{"formula": "ordered Hg0.5Zn0.5S", "sg": "R3m", "xc": "DFT (PBE)", "volume per atom [Å³ per atom]": 23}